rhombohedral Ba$_3$P$_2$Se$_8$ [R-3m] by r2SCAN+D3(BJ)-ATM => volume 29.0 Å³ per atom